DFT results

ordered InP₀.₂As₀.₈ (I-4m2, tetragonal), (001) biaxial strain, ε = +3% by DFT-PBE => strain normal to the (001) plane -3.259 %
MgCd4ZnTe6 (Cm), +1% biaxial strain in the (001) plane, other dimensions held by DFT-r2SCAN => computed band gap 1.38 eV
CdHgS2 (P3m1) by optB88-vdW => elastic constant C33 84.27 GPa, elastic constant C44 10.64 GPa, Poisson's ratio (Hill average) 0.391, longitudinal speed of sound in a polycrystal 3.510 km/s, transverse speed of sound in a polycrystal 1.487 km/s, elastic Debye temperature 167.3 K
HfSeS, 2D sheet by DFT (LDA) (remark: doubtful) => ionization energy 6.02 eV